Calculations on Pd4Au5(110) surface in #139 (slab thickness = 12.0 Å) with r2SCAN+D3(BJ)-ATM yield a near-Fermi-level density of states (DOS, window half-width ≈ 0.2 eV) of 0.630 states/eV per atom.

Calculations on Ba5CaMg4(101) surface in #123 (slab thickness = 12.6 Å) with DFT (r2SCAN) (remark: doubtful) yield a near-Fermi-level density of states (DOS, window half-width ≈ 0.2 eV) of 1.177 states/eV per atom.

Calculations on PtSn2(010) surface in #14 (slab thickness = 13.1 Å) with hybrid DFT (HSE06) yield a near-Fermi-level density of states (DOS, window half-width ≈ 0.2 eV) of 0.323 states/eV per atom.

Calculations on CoCu2(11-20) surface in #187 (slab thickness = 4.9 Å) with DFT (r2SCAN) yield a near-Fermi-level density of states (DOS, window half-width ≈ 0.2 eV) of 0.460 states/eV per atom and a largest on-site spin moment of 2.095 Bohr magnetons.

With DFT-PBEsol, we obtain for the (001) surface of V2Rh3 in Immm (6.9 Å film) a near-Fermi-level density of states (DOS, window half-width ≈ 0.2 eV) of 1.254 states/eV per atom.

Calculations on a (100) film of VGeSb (about 7 Å thick (on the ordered crystal's own axes), with Ti for the outermost V) with DFT-PBEsol yield a near-Fermi-level density of states (DOS, window half-width ≈ 0.2 eV) of 0.751 states/eV per atom.

With HSEsol, we obtain for Y5PtZn4 in #123 a near-Fermi-level density of states (DOS, window half-width ≈ 0.2 eV) of 0.646 states/eV per atom.

With hybrid DFT (HSE06), we obtain for the (10-11) surface of MgCu6Zn6 in P6/mmm (11.4 Å film) (remark: doubtful) a near-Fermi-level density of states (DOS, window half-width ≈ 0.2 eV) of 0.269 states/eV per atom.

Calculations on Nb5W3 in #123 with DFT (r2SCAN) yield a near-Fermi-level density of states (DOS, window half-width ≈ 0.2 eV) of 0.852 states/eV per atom.

Calculations on TaNiGa in #189 with DFT-PBEsol yield a near-Fermi-level density of states (DOS, window half-width ≈ 0.2 eV) of 0.467 states/eV per atom, a Voigt–Reuss–Hill shear modulus of 90.59 GPa, a modulus of elasticity (Hill average) of 237.1 GPa, a C11 of 314.9 GPa, a C12 of 130.9 GPa and a C13 of 175.1 GPa.

Calculations on the (100) surface of BaIrNiSi2 in I-4m2 (4.0 Å film) with DFT-PBEsol (remark: doubtful) yield a near-Fermi-level density of states (DOS, window half-width ≈ 0.2 eV) of 0.623 states/eV per atom.

Calculations on Sr2MgZn(11-20) surface in #160 (slab thickness = 7.1 Å) with hybrid DFT (HSE06) yield a near-Fermi-level density of states (DOS, window half-width ≈ 0.2 eV) of 0.733 states/eV per atom.